Simulation summary

formula; space group; system; functional; remark; result
L12 Ni₃Ge; -; silicon replacing nickel (Si_Ni), 1/24 substitution; DFT-r2SCAN; -; density of states within about 0.4 eV of the Fermi level 0.558 states/eV per atom
Sr₂MgAl₇; P4̄m2; -; DFT (LDA); -; density of states within about 0.4 eV of the Fermi level 0.284 states/eV per atom
PdNi₂Sn; P4/mmm; cadmium replacing palladium (Cd_Pd), 1/8 substitution; optPBE-vdW; doubtful: the average over energy may be far from the value at the Fermi level itself, and can even change the other way; density of states within about 0.4 eV of the Fermi level 0.490 states/eV per atom
Ta2Nb2VN5; P-6m2; neutral N interstitial, 40-atom cell; DFT-HSE06; -; density of states within about 0.4 eV of the Fermi level 0.090 states/eV per atom
TaW₃S₅Se₃; P1; neutral selenium on the sulfur site (Se_S) (site 2 of 5), 24-atom simulation cell; GFN1-xTB (tight binding); -; density of states within about 0.4 eV of the Fermi level 0.283 states/eV per atom
NiZn2O4; Imma; neutral Zn vacancy (6-fold site), 28-atom cell; DFT (LDA); -; density of states within about 0.4 eV of the Fermi level 0.512 states/eV per atom
Ba₂Mg₄Sn₃Sb; P4̄m2; neutral tin self-interstitial (Snᵢ), 40-atom simulation cell; DFT-HSE06; doubtful; density of states within about 0.4 eV of the Fermi level 0.172 states/eV per atom
FePt₃; I4/mmm; neutral iron vacancy (V_Fe), 32-atom simulation cell; DFT-r2SCAN; -; "density of states within about 0.4 eV of the Fermi level 0.915 states/eV per atom; spin polarisation near the Fermi level -13.88 %; net spin moment of the cell 30.7 μB; largest spin moment on one atom 3.437 μB"
VWTaC₃; P3m1; chromium replacing vanadium (Cr_V), 1/4 substitution; DFT (LDA); -; "density of states within about 0.4 eV of the Fermi level 0.518 states/eV per atom; spin polarisation near the Fermi level 4.05 %; net spin moment of the cell 1.152 μB; largest spin moment on one atom 1.098 μB"
La₆InPb₂; P6̄2m; -; DFT-HSE06; -; density of states within about 0.4 eV of the Fermi level 1.082 states/eV per atom
Ti₃Mo₄RuN₈; Cm; -; DFT-r2SCAN; -; density of states within about 0.4 eV of the Fermi level 0.341 states/eV per atom
Mn₂FeB₂; P4/mbm; -; optB86b-vdW; -; "density of states within about 0.4 eV of the Fermi level 0.804 states/eV per atom; spin polarisation near the Fermi level 19.65 %; largest spin moment on one atom 1.785 μB"
MgCu₃Zn₉; P1̄; neutral zinc vacancy (V_Zn) (14-fold site), 26-atom simulation cell; DFT-HSE06; -; density of states within about 0.4 eV of the Fermi level 0.178 states/eV per atom
Sc4InS2; Cmcm; neutral In vacancy, 28-atom cell; DFT-HSE06; -; density of states within about 0.4 eV of the Fermi level 0.505 states/eV per atom
WC-type RuB; -; indium replacing ruthenium (In_Ru), 1/18 substitution; r2SCAN+SOC; -; density of states within about 0.4 eV of the Fermi level 0.311 states/eV per atom
BaPt₂Al₂; P4/nmm; -; optB88-vdW; -; density of states within about 0.4 eV of the Fermi level 0.559 states/eV per atom
L12 TiIr3; Pm-3m; Mn substituting for Ti, 1 in 8; HSEsol; -; "density of states within about 0.4 eV of the Fermi level 0.566 states/eV per atom; spin polarisation near the Fermi level 12.18 %; net spin moment of the cell 2.707 μB; largest spin moment on one atom 3.985 μB"
CaPt₂ZnSi; P4/nmm; -; SOGGA; -; density of states within about 0.4 eV of the Fermi level 0.470 states/eV per atom
V₇Sn; I4/mmm; niobium replacing vanadium (Nb_V) (8-fold site), 1/28 substitution; DFT (LDA); -; density of states within about 0.4 eV of the Fermi level 1.242 states/eV per atom
Ca₂AgAl₇; P4mm; neutral aluminum vacancy (V_Al) (site 4 of 5), 40-atom simulation cell; DFT-PBEsol; -; density of states within about 0.4 eV of the Fermi level 0.314 states/eV per atom
Y₄Ag; I4/m; -; DFT-r2SCAN; -; density of states within about 0.4 eV of the Fermi level 1.248 states/eV per atom
YFeRuAsP; C2; -; DFT-PBEsol; -; "density of states within about 0.4 eV of the Fermi level 0.488 states/eV per atom; energy of mixing from YRu2AsP and YFe2AsP in the I4mm structure 37.35 meV/atom"
NbMo₅Pt₂; P4̄m2; palladium replacing platinum (Pd_Pt), 1/8 substitution; rVV10; -; density of states within about 0.4 eV of the Fermi level 1.064 states/eV per atom
Sr₆AgIn; C2/m; neutral indium on the strontium site (In_Sr) (13-fold site), 32-atom simulation cell; vdW-DF3-opt1; -; density of states within about 0.4 eV of the Fermi level 0.986 states/eV per atom
In4Sn5; I4/mmm; Ga substituting for Sn (next to 8 In and 4 Sn), 1 in 15; DFT-HSE06; doubtful; density of states within about 0.4 eV of the Fermi level 0.410 states/eV per atom
CrNi₃; P4/mmm; neutral nickel vacancy (V_Ni) (next to 12 Ni), 36-atom simulation cell; DFT-PBEsol; -; density of states within about 0.4 eV of the Fermi level 1.490 states/eV per atom
LaSc₃Al₈; Cm; neutral scandium vacancy (V_Sc) (next to 12 Al and 4 Sc), 36-atom simulation cell; HSE03+SOC; -; density of states within about 0.4 eV of the Fermi level 0.477 states/eV per atom
V₄SiSb₂; C2/c; -; DFT-PBEsol; -; density of states within about 0.4 eV of the Fermi level 0.844 states/eV per atom
Sr₂Au; Pnnm; -; HSE12s; -; density of states within about 0.4 eV of the Fermi level 0.583 states/eV per atom
Si₃C₂Ge; P2; tin replacing germanium (Sn_Ge), 1/4 substitution; DFT-r2SCAN; doubtful: the average over energy may be far from the value at the Fermi level itself, and can even change the other way; density of states within about 0.4 eV of the Fermi level 0.096 states/eV per atom
Ag₁₂Sn₃Sb; Fmm2; -; DFT-PBEsol; -; "density of states within about 0.4 eV of the Fermi level 0.252 states/eV per atom; energy of mixing from Ag3Sn and Ag3Sb in the Pmmn structure -1.405 meV/atom"
La2Ru3Fe; R-3m; -; DFT-PBEsol; -; "density of states within about 0.4 eV of the Fermi level 1.169 states/eV per atom; spin polarisation near the Fermi level -19.35 %; largest spin moment on one atom 2.376 μB"